r²SCAN+rVV10 gives the reaction Si-O + HBr → Si-Br + H-O of one molecule with one Si-O bond in amorphous-phase Hf2Si2O5N2 (at one 1.61 Å bond picked for a low transition state, with the attacked Si bonded to 3 O and 1 N, and the leaving O to 2 Si at an angle of 176° to the bond, before the molecule comes) (remark: a learned potential made the glass) a q_Bader(attacked Si) of 3.22 e and a Bader charge on the leaving O atom of -1.64 e.